compound	case	method	remark	result
bare TiN(100)	RuO4 adsorbed on a full inhibitor layer of butylphosphonic acid (bound by BuPO3H2 → PC4H10O3* + ½ H2; 5.6 per nm²), 1.78 nm² cell, gas at 10 Pa	transition-state theory on optB88-vdW//r²SCAN+rVV10	not checked against measurements; its electronic state is in doubt; the adsorbed precursor is ionized, so this holds only at about one per cell; with estimated vibrations	log10 of the fractional coverage of physisorbed or chemisorbed intact molecules in equilibrium with the gas at 250 °C, not counting reactions -4.3
bare Pt(111)	one impact of a neutral 14.3 eV Xe atom, incident at 45° from the normal, on a line that passes 0.44 Å from Pt at the top and 1.89 Å from Pt at the top, slab at 0 K	r²SCAN molecular dynamics	not checked against measurements; one trajectory, not a mean	kinetic energy of the reflected xenon atom 5.37 eV; ratio of outgoing to incoming kinetic energy for scattered xenon 37.5 %; angle of emergence of the backscattered Xe from the normal 42 degrees; deflection angle of the reflected Xe from its incoming direction 95 degrees
Mn substituting for Ru at the Σ5 (310)[001] symmetric tilt grain boundary in CsCl-type RuAl	3.55 solute atoms per nm²	DFT-LDA	-	magnetic moment of the Mn solute 3.22 μB
rock-salt-structured MgO with Mg-site Be substitution (1 in 16 f.u.)	single-domain (111) film, 0% epitaxial strain, R3m phase, pseudocubic setting a ≤ b ≤ c, T = 0 K, fixed strain	DFT-LDA	not checked against measurements; r2SCAN+rVV10 misses the rise in permittivity seen in real (Be,Mg)O films	ΔD/(ε0 ΔE) normal to the film between E = ±1 MV/cm 9.77; out-of-plane ΔP at 1 MV/cm 0.78 μC/cm2; capacitive energy density at 1 MV/cm (E ⊥ film plane) 0.39 J/cm³